Calculated properties

With HSE06 on r2SCAN geometries, we obtain for an In atom (with a share of the trapped electrons; neighbours O at 2.19, 2.19, 2.20 and 2.23 Å; nearest metal In at 2.77 Å; 4.04 Å from the defect) at interstitial H (charge -1; as a hydroxyl; nearest metals Ga at 2.4 Å, In at 2.7 Å, In at 2.8 Å, Ga at 2.8 Å and In at 3.0 Å) in non-crystalline In-Ga oxide of metal composition In:Ga = 2:1 (remark: such values missed their lab check, which had only other elements; a learned potential made the glass; it may ionize in a larger cell; metals trap two of the electrons, and in HSE06 such forms are almost never as stable as charge +1) a C_Q(¹¹⁵In) of 199 MHz and a quadrupolar asymmetry of 0.67.
With r2SCAN meta-GGA, we obtain for an In atom (bonded to 5 O; to 6 O without the defect; 2.18 Å from the defect) at an O vacancy (charge +2; the missing O was bonded to 1 In and 2 Zn; nearest metals In at 2.2 Å, Zn at 2.3 Å, Zn at 2.5 Å, In at 3.2 Å and In at 3.7 Å) in non-crystalline In-Zn oxide of metal composition In:Zn = 5:1 (remark: such values missed their lab check, which had only other elements; a learned potential made the glass) a C_Q(¹¹⁵In) of 298 MHz and a quadrupolar asymmetry of 0.69.
With r2SCAN with semicore states, we obtain for an In atom (bonded to 6 O at 2.11 to 2.29 Å) in amorphous In-Ga oxide (In:Ga = 1:2) (defect-free, quenched sample 7) (remark: such values missed their lab check, which had only other elements; a learned potential made the glass) a C_Q(¹¹⁵In) of 120 MHz.
Calculations on an In atom (bonded to 6 O at 2.20 to 2.34 Å) in amorphous In-Ga-Zn oxide (In:Ga:Zn = 2:3:1) (defect-free, quenched sample 7) with LAK on r2SCAN geometries (remark: such values missed their lab check, which had only other elements; a learned potential made the glass; the sign means little, as η is near 1) yield a C_Q(¹¹⁵In) of -151 MHz.
With HSE06 on r2SCAN geometries, we obtain for an In atom (bonded to 5 O; 2.92 Å from the defect) at an O vacancy holding two H (charge 0; as two H on metals; the missing O was bonded to 3 In and 1 Ga; nearest metals In at 2.1 Å, Ga at 2.2 Å, In at 2.4 Å, In at 2.4 Å and Ga at 3.7 Å) in a-InGaZnO (In:Ga:Zn = 3:2:1) (remark: such values missed their lab check, which had only other elements; a learned potential made the glass; the sign means little, as η is near 1) a C_Q(¹¹⁵In) of 198 MHz.
Calculations on an In atom (bonded to 6 O; 3.57 Å from the defect) at interstitial H (charge +1; as a hydroxyl; nearest metals In at 2.5 Å, In at 2.6 Å, Ga at 2.6 Å, Zn at 2.7 Å and In at 2.7 Å) in a-InGaZnO (In:Ga:Zn = 2:1:3) with HSE06 on r2SCAN geometries (remark: such values missed their lab check, which had only other elements; a learned potential made the glass) yield a C_Q(¹¹⁵In) of 239 MHz.
With r2SCAN meta-GGA, we obtain for an In atom (bonded to 5 O; 2.92 Å from the defect) at interstitial H (charge +1; as a hydroxyl; nearest metals Ga at 2.5 Å, In at 2.6 Å, In at 2.9 Å, In at 3.0 Å and In at 3.1 Å) in amorphous In-Ga oxide (In:Ga = 3:1) (remark: such values missed their lab check, which had only other elements; a learned potential made the glass) a C_Q(¹¹⁵In) of 136 MHz and a quadrupolar asymmetry of 0.57.
With r2SCAN with semicore states, we obtain for an In atom (bonded to 7 O at 2.17 to 2.52 Å) in amorphous InGaZnO4 (cooled at 3 K/ps) (defect-free, quenched sample 6) (remark: such values missed their lab check, which had only other elements; a learned potential made the glass) a C_Q(¹¹⁵In) of -210 MHz.
Calculations on an In atom (with a share of the trapped electrons; neighbours O at 2.19, 2.20 and 2.26 Å; nearest metal Zn at 2.61 Å; 2.71 Å from the defect) at interstitial H (charge -1; as a hydroxyl; nearest metals Ga at 2.4 Å, In at 2.5 Å, Ga at 2.7 Å, Zn at 2.7 Å and In at 2.7 Å) in amorphous In-Ga-Zn oxide (In:Ga:Zn = 2:1:1) with HSE06 on r2SCAN geometries (remark: such values missed their lab check, which had only other elements; a learned potential made the glass; metals trap two of the electrons, and in HSE06 such forms are almost never as stable as charge +1; includes a lasting rearrangement of the glass) yield a C_Q(¹¹⁵In) of -378 MHz and a quadrupolar asymmetry of 0.16.
Calculations on an In atom (bonded to 6 O at 2.07 to 2.35 Å) (the lower in coupling of 2 such) in amorphous In-Ga-Zn oxide (In:Ga:Zn = 3:1:1) (defect-free, quenched sample 7) with LAK on r2SCAN geometries (remark: such values missed their lab check, which had only other elements; a learned potential made the glass) yield a C_Q(¹¹⁵In) of -150 MHz.
Calculations on an In atom (bonded to 5 O at 2.10 to 2.24 Å) in non-crystalline In-Zn oxide of metal composition In:Zn = 1:2 (defect-free, quenched sample 6) with r2SCAN with semicore states (remark: such values missed their lab check, which had only other elements; a learned potential made the glass) yield a C_Q(¹¹⁵In) of 187 MHz.
With HSE06 on r2SCAN geometries, we obtain for an In atom (bonded to 6 O; 2.72 Å from the defect) at interstitial H (charge -1; as H on metal; nearest metals Zn at 1.7 Å, In at 1.9 Å, In at 2.7 Å, In at 3.1 Å and In at 3.2 Å) in non-crystalline In-Zn oxide of metal composition In:Zn = 2:1 (remark: such values missed their lab check, which had only other elements; a learned potential made the glass; usually not the lowest form at this charge) a C_Q(¹¹⁵In) of -347 MHz.
Calculations on an In atom (bonded to 6 O; 3.68 Å from the defect) at interstitial H (charge +1; as a hydroxyl; nearest metals In at 2.4 Å, In at 2.7 Å, In at 2.7 Å, In at 2.8 Å and In at 2.8 Å) in am-In₂O₃ with r2SCAN meta-GGA (remark: such values missed their lab check, which had only other elements; a learned potential made the glass) yield a C_Q(¹¹⁵In) of 153 MHz and a quadrupolar asymmetry of 0.70.
Calculations on an In atom (bonded to 6 O; 2.53 Å from the defect) at an O vacancy (charge +2; the missing O was bonded to 2 In and 1 Ga; nearest metals Ga at 1.3 Å, In at 2.4 Å, In at 2.5 Å, Zn at 2.9 Å and In at 3.3 Å) in a-InGaZnO (In:Ga:Zn = 10:1:1) with HSE06 on r2SCAN geometries (remark: such values missed their lab check, which had only other elements; a learned potential made the glass; includes a lasting rearrangement of the glass) yield a C_Q(¹¹⁵In) of 79 MHz.
Calculations on an In atom (bonded to 5 O; 3.58 Å from the defect) at an O vacancy holding one H (charge +1; as H on metal; the missing O was bonded to 2 In and 1 Ga; nearest metals Ga at 1.7 Å, In at 2.2 Å, In at 2.3 Å, In at 3.6 Å and In at 3.7 Å) in non-crystalline In-Ga oxide of metal composition In:Ga = 1:1 with HSE06 on r2SCAN geometries (remark: such values missed their lab check, which had only other elements; a learned potential made the glass) yield a C_Q(¹¹⁵In) of 153 MHz.
With r2SCAN with semicore states, we obtain for an In atom (bonded to 5 O at 2.07 to 2.29 Å) in a-InGaZnO (In:Ga:Zn = 1:2:1) (defect-free, quenched sample 8) (remark: such values missed their lab check, which had only other elements; a learned potential made the glass) a C_Q(¹¹⁵In) of 420 MHz.
With LAK on r2SCAN geometries, we obtain for an In atom (bonded to 6 O; 3.91 Å from the defect) at an O vacancy (charge +2; the missing O was bonded to 2 In, 1 Ga and 1 Zn; nearest metals In at 2.0 Å, Ga at 2.1 Å, In at 2.6 Å, Zn at 2.8 Å and Zn at 3.2 Å) in a-InGaZnO (In:Ga:Zn = 3:1:2) (remark: such values missed their lab check, which had only other elements; a learned potential made the glass; includes a lasting rearrangement of the glass) a C_Q(¹¹⁵In) of 119 MHz.
With LAK on r2SCAN geometries, we obtain for an In atom (bonded to 6 O at 2.13 to 2.36 Å) in amorphous In-Ga-Zn oxide (In:Ga:Zn = 5:1:6) (defect-free, quenched sample 7) (remark: such values missed their lab check, which had only other elements; a learned potential made the glass) a C_Q(¹¹⁵In) of 218 MHz.
Calculations on an In atom (bonded to 5 O; 2.58 Å from the defect) at an O vacancy (charge +2; the missing O was bonded to 1 In, 1 Ga and 2 Zn; nearest metals Ga at 2.1 Å, Zn at 2.4 Å, In at 2.6 Å, Zn at 2.8 Å and In at 3.1 Å) in a-InGaZnO (In:Ga:Zn = 2:1:2) with r2SCAN meta-GGA (remark: such values missed their lab check, which had only other elements; a learned potential made the glass; includes a lasting rearrangement of the glass) yield a C_Q(¹¹⁵In) of 182 MHz and a quadrupolar asymmetry of 0.28.